Simulation summary

LAK on r2SCAN geometries run on amorphous Ga-Zn-O with Ga:Zn = 5:1, Ga atom (bonded to 4 O at 1.80 to 1.88 Å) (the lower in coupling of 2 such), defect-free, quenched sample 7 (remark: such values missed their lab check; a learned potential made the glass) finished: ⁷¹Ga C_Q = -16.7 MHz
LAK on r2SCAN geometries run on amorphous InGaZnO_x (In/Ga/Zn molar ratio 1/4/1), Ga atom (bonded to 4 O; to 5 O without the defect; 2.88 Å from the defect) at interstitial H (charge -1; as a hydroxyl; nearest metals Zn at 2.4 Å, Ga at 2.5 Å, In at 2.6 Å, Zn at 2.7 Å and Zn at 2.7 Å) (remark: such values missed their lab check; a learned potential made the glass; it may ionize in a larger cell; metals trap two of the electrons, and in HSE06 such forms are almost never as stable as charge +1) finished: ⁷¹Ga C_Q = -29.6 MHz
LAK on r2SCAN geometries run on amorphous In-Ga-O with In:Ga = 1:5, Ga atom (bonded to 4 O at 1.82 to 1.89 Å) (the highest in coupling of 4 such), defect-free, quenched sample 4 (remark: such values missed their lab check; a learned potential made the glass) finished: ⁷¹Ga C_Q = 16.9 MHz
HSE06 on r2SCAN geometries run on a-Ga2O3, Ga atom (bonded to 6 O; 3.53 Å from the defect) at an O vacancy holding one H (charge +1; as H on metal; the missing O was bonded to 3 Ga; nearest metals Ga at 1.6 Å, Ga at 2.8 Å, Ga at 3.0 Å, Ga at 3.1 Å and Ga at 3.3 Å) (remark: such values missed their lab check; a learned potential made the glass) finished: ⁷¹Ga C_Q = -22.9 MHz